rhombohedral Ni3AgCu2Au2 (R3m, No. 160) | vdW-DF3-opt2 | mean density of states in a window of roughly ±0.2 eV centred on EF 0.844 states/eV per atom
Hf2VPt (P4/mmm) | HSE06 | mean density of states in a window of roughly ±0.2 eV centred on EF 0.787 states/eV per atom | mean Fermi speed 4.626 10⁵ m/s
trigonal Mn2Co3In (P-3m1, No. 164) | SOGGA | mean density of states in a window of roughly ±0.4 eV centred on EF 0.823 states/eV per atom | spin polarization around the Fermi energy 52.42 % | maximum site-projected spin moment 2.852 μB
C7H5FO2 (P21) | MS-PBEl (remark: doubtful: it includes the strain energy of another functional's geometry) | enthalpy of formation -0.34 eV per atom
tetragonal Co3AgNi4 (P4/mmm, No. 123) | r2SCAN | net spin moment 1.05 μB per atom
Sc3Pt2Ga (Immm), +1% biaxial strain in the (010) plane | PBEsol | mean density of states in a window of roughly ±0.2 eV centred on EF 0.543 states/eV per atom | strain energy 1.477 meV per atom | mean in-plane stress σ∥ (positive = tensile) 1.419 GPa
trigonal Ga6As5Sb (P3m1, No. 156), in the Al6As5Sb lattice | MACE-MPA-0+D3(BJ) (machine-learned potential) | G_Hill 33.14 GPa | polycrystalline Young's modulus (Hill) 85.93 GPa | single-crystal elastic constant C11 120.4 GPa | single-crystal elastic constant C12 47.01 GPa | single-crystal elastic constant C13 41.19 GPa | single-crystal elastic constant C33 133.7 GPa
monoclinic C8H4N2 (P21/c, No. 14), P = 1 GPa | HSE06+D3 | maximum distance from H to its first-shell neighbors 1.081 Å | relative change in volume ΔV/V0 -6.977 %
SiO2 (P6222), -0.8% uniaxial strain along [0001] | r2SCAN | lattice parameter a 5.079 Å | cell length c 5.500 Å | calculated density 2.436 g cm⁻³ | mean nearest-neighbour (NN) spacing 1.608 Å | d_min(O–first shell) 1.608 Å | maximum distance from O to its first-shell neighbors 1.608 Å; vs measured: unstrained SiO2 (α-quartz (high-temperature form), P6222): density 2.52 g/cm³; unstrained SiO2 (β-quartz, P6222): a = 5.01, c = 5.47 Å
triclinic ScPS4 (scandium thiophosphate) (P-1, No. 2), under biaxial strain of -0.75% in the (001) plane | MN15 | calculated E_gap 4.50 eV
tetragonal Sc3Pd2Hg (P4/mmm, No. 123) | PET-OMat-S (machine-learned potential) | enthalpy of formation -0.74 eV per atom
trigonal Ga3B3As4Bi2 (P3m1, No. 156), uniaxial [11-20] strain of +4.5% | r2SCAN | mean atomic volume 21.2 Å3/atom
Ti3Co2Al3 (P-62m) | PET-OMat-S (machine-learned potential) | enthalpy of formation -0.46 eV per atom
VNi2Te6 (C2/m) | rVV10 | net spin moment 0.20 μB per atom
tetragonal DyCuOSe (P4/nmm, No. 129), under biaxial strain of -0.75% in the (100) plane | HSE06 | maximum site-projected spin moment 4.918 μB
orthorhombic Fe5Pt4Pd (Pmmm, No. 47), P = 4 GPa | PBEsol | calculated E_gap 0.00 eV